DFT results

PBEsol ΔSCF on r2SCAN+rVV10 geometries run on amorphous Si3N4 with NH2 and NH surface densities of 4.3 and 4.3 nm⁻², respectively, surface N atom (bonded to 2 H and Si, and to Si of the adsorbate; 0.8 Å below the adsorbate-free surface's top heavy atom) beside intact adsorbed SiHCl3, θ = 0.86 nm⁻² (remark: its lab check passed, but had no case like this; one small patch, and a learned potential made the glass; the surface is metastable, as it has a lower form) finished: N 1s binding energy (referenced to the vacuum level of the adsorbate-free surface, calibrated to one measured line) = 403.45 eV, EB(N 1s) − EB(substrate N 1s) = 2.28 eV
r2SCAN ΔSCF on r2SCAN+rVV10 geometries run on α-cristobalite SiO2(101) with 4.9 Q³ silanols/nm², N atom (in C8H26N4Zr; bonded to H, 2 C and Zr; donating an H bond to O) of reacted Zr(NMe2)4 (turned into C8H26N4Zr (with H2 from the slab, on O)), θ = 0.61 nm⁻² (remark: its lab check passed, but had no case like this; other products may be lower) finished: N 1s binding energy (referenced to the vacuum level of the adsorbate-free surface, calibrated to one measured line) = 404.63 eV